Simulation summary

Calculations on the reaction Zr* + 4 F* + Hhfac(g) → Zr vacancy + ZrF3(hfac)(g) + HF(g) at a top Zr atom (originally bonded to 6 F) on amorphous ZrF4 model (simulation cell with a 1.39 nm² cross-section parallel to the surface) with ωB97M-V//r2SCAN+rVV10 (remark: r2SCAN+rVV10 missed its lab check on which materials etch; one site of one small amorphous model) yield an overall reaction energy per atom removed of 2.85 eV.
Calculations on the etch reaction LaF3(s) + Hacnac(g) → LaF2(acnac)(g) + HF(g) (acnac = 4-iminopent-2-en-2-olate) of bulk solid LaF3 in P-3c1 with ωB97M-V//r2SCAN+rVV10 (remark: only r2SCAN+rVV10 has a lab check's verdict) yield an overall reaction energy per atom removed of 4.64 eV.
With rev-vdW-DF2//r2SCAN+rVV10, we obtain for the reaction Al* + 3 F* + 3 SiI4(g) → Al vacancy + AlI3(g) + 3 SiFI3(g) at a top Al atom (originally bonded to 5 F) on amorphous AlF3 model (simulation cell with a 1.39 nm² cross-section parallel to the surface) (remark: r2SCAN+rVV10 missed its lab check on which materials etch; one site of one small amorphous model) an overall reaction energy per atom removed of 3.19 eV.
With HSE06-D3(BJ)//r2SCAN+rVV10, we obtain for the etch reaction MgCl2(s) + NMe3(g) → MgCl2(NMe3)(g) of bulk MgCl2 in R-3m (remark: only r2SCAN+rVV10 has a lab check's verdict) an overall reaction energy per atom removed of 1.40 eV.